| compound | case | functional | remark | result |
|---|---|---|---|---|
| a-SiO2 after densification | reaction Si-O + H2O → Si-OH + H-O of one molecule with one Si-O bond, one bond chosen as representative, 1.63 Å long, coordination 4 O at the attacked Si and 2 Si at the leaving O, angle at that O 131° | r2SCAN+rVV10 | barely checked against measurements; the glass is a bond-switching model; other bonds change too; probably about 0.2 eV too low, to judge by coupled cluster on molecules; includes the molecule's move from another atom, where it may react more easily; the attacked bond doesn't fully break | activation barrier (from the molecule's lowest state beside the bond) 1.77 eV |
| Si(111), with one CH3 on each top Si atom | etch step (*Si)3Si(CH3) + H2O(g) → (*Si)3Si(OH) + CH4(g) (H2O replacing CH3), 1.15 nm² surface cell | ωB97M-V//r2SCAN+rVV10 | r2SCAN+rVV10 missed its lab check on barriers | activation barrier (from the adsorbed state) 2.85 eV; transition-state energy (relative to the separated reactants) 2.74 eV; reverse barrier (from the adsorbed products) 3.73 eV; overall barrier (largest rise from any state to a later one, desorption included) 2.85 eV |